Computed values

[r2SCAN] tetragonal NiIr3 [P4/mmm]: reflectivity at 450 nm = 73 %, reflectivity at 550 nm = 76 %, reflectivity at 633 nm = 75 %, reflectivity at 650 nm = 76 %
[r2SCAN] orthorhombic ZrAsS [Immm]: reflectivity at 450 nm = 42 %, reflectivity at 550 nm = 46 %, reflectivity at 633 nm = 47 %, reflectivity at 650 nm = 46 %
[r2SCAN] rhombohedral Y3C2 [R-3c]: reflectivity at 450 nm = 34 %, reflectivity at 550 nm = 39 %, reflectivity at 633 nm = 39 %, reflectivity at 650 nm = 39 %
[r2SCAN] orthorhombic Pd2ZrSi [Cmcm]: reflectivity at 450 nm = 51 %, reflectivity at 550 nm = 53 %, reflectivity at 633 nm = 52 %, reflectivity at 650 nm = 52 %
[r2SCAN] rhombohedral LaNiPd2Ga4 [R-3m]: reflectivity at 450 nm = 49 %, reflectivity at 550 nm = 50 %, reflectivity at 633 nm = 50 %, reflectivity at 650 nm = 50 %
[r2SCAN] tetragonal La3HfPd12 [P4/mmm]: reflectivity at 450 nm = 52 %, reflectivity at 550 nm = 56 %, reflectivity at 633 nm = 52 %, reflectivity at 650 nm = 51 %
[r2SCAN+rVV10] tetragonal Y5Sb4P [I4/mmm]: reflectivity at 450 nm = 37 %, reflectivity at 550 nm = 38 %, reflectivity at 633 nm = 38 %, reflectivity at 650 nm = 38 %
[r2SCAN] monoclinic Ti2Pd3Cu4 [C2/m]: reflectivity at 450 nm = 58 %, reflectivity at 550 nm = 55 %, reflectivity at 633 nm = 55 %, reflectivity at 650 nm = 55 %
[r2SCAN+rVV10] tetragonal Sr2CaPd4Bi3 [P-4m2]: reflectivity at 450 nm = 39 %, reflectivity at 550 nm = 41 %, reflectivity at 633 nm = 50 %, reflectivity at 650 nm = 50 %
[r2SCAN] tetragonal LaCuAlSi2 [I-4m2]: reflectivity at 450 nm = 51 %, reflectivity at 550 nm = 50 %, reflectivity at 633 nm = 55 %, reflectivity at 650 nm = 57 %
[r2SCAN] Nb2RhPt6 [C2/m]: reflectivity at 450 nm = 63 %, reflectivity at 550 nm = 58 %, reflectivity at 633 nm = 60 %, reflectivity at 650 nm = 61 %
[r2SCAN] tetragonal Ca5AgGa2 [I4/mcm]: reflectivity at 450 nm = 64 %, reflectivity at 550 nm = 68 %, reflectivity at 633 nm = 66 %, reflectivity at 650 nm = 65 %